surface reaction NH$_{3}$(ads) + Br(ads) → NH$_{2}$(ads) + HBr(ads) on Mo(111) | rev-vdW-DF2 | TS N···H distance (bond cleavage): 2.07 Å | d(H–Br) at the transition state for the incipient bond: 1.47 Å | TS imaginary mode frequency with a frozen slab (absolute value): 413 cm⁻¹ | net Bader charge of the adsorbate at the transition state: -0.57 e | zero-point energy contribution to the forward activation barrier: -0.17 eV
Ta(NH$_{3}$)Br$_{3}$* → Ta(NH$_{2}$)Br$_{3}$* + H* on the N-terminated ε-TaN(10-11) surface | rev-vdW-DF2 | TS N···H distance (bond cleavage): 1.38 Å | TS imaginary mode frequency with a frozen slab (absolute value): 1330 cm⁻¹ | net Bader charge of the adsorbate at the transition state: -0.35 e | zero-point energy contribution to the forward activation barrier: -0.19 eV